Computed values

Calculations on C₄H₁₄Br₂N₂NiO₆ [P2₁/c, #14] with r2SCAN+U+rVV10 yield an elastic stiffness C44 of 14.3 GPa, an elastic stiffness C55 of 11.7 GPa, an elastic stiffness C66 of 9.2 GPa, an elastic stiffness C15 of -2.1 GPa, an elastic stiffness C25 of 3.7 GPa and an elastic stiffness C35 of -1.6 GPa.
With r2SCAN+rVV10, we obtain for PtLa₅Sb₂ [Pbam, #55] an elastic stiffness C11 of 68.0 GPa, an elastic stiffness C12 of 32.2 GPa, an elastic stiffness C13 of 46.9 GPa, an elastic stiffness C22 of 89.9 GPa, an elastic stiffness C23 of 46.0 GPa and an elastic stiffness C33 of 94.8 GPa.
With r2SCAN+U, we obtain for Fe₂O₅Te [P2₁/c, #14] an elastic stiffness C11 of 197 GPa, an elastic stiffness C12 of 59.9 GPa, an elastic stiffness C13 of 68.6 GPa, an elastic stiffness C22 of 166 GPa, an elastic stiffness C23 of 51.3 GPa and an elastic stiffness C33 of 208 GPa.
With r2SCAN, we obtain for Pt₂MgSi₂ [C2/m, #12] an elastic stiffness C11 of 267 GPa, an elastic stiffness C12 of 105 GPa, an elastic stiffness C13 of 84.4 GPa, an elastic stiffness C22 of 310 GPa, an elastic stiffness C23 of 89.1 GPa and an elastic stiffness C33 of 211 GPa.